When ordered CuIn0.5Al0.5O2 in C2/m, #12 (biaxially strained by +1% in the (010) plane) is calculated with PBE+U+D3, the conduction-band effective mass is 0.44 m_0. We ran DFT (PBE) on ordered InP0.5As0.5 in R3m, #160 and found that its a-axis lattice constant is 4.292 Å, its lattice parameter c is 21.05 Å, its mass density is 4.977 g/cm^3 and its average distance from each atom to its closest neighbor is 2.607 Å. When RuSe2 in Pnnm (-2.4% uniaxial strain along [010]) is calculated with DFT (PBEsol) (remark: doubtful), the relative permittivity εr (electronic contribution, averaged over directions) is 19.19 and the direction-averaged n(0) is 4.381. We ran revPBE on PdNi6 in Immm, #71 (biaxially strained by +1.6% in the (010) plane) and found that its electronic DOS in a window of about ±0.2 eV centered on the Fermi energy is 1.607 states/eV per atom, its spin polarization ratio near the Fermi energy is -80.96 % and its max. atomic spin moment ms is 0.692 μ_B.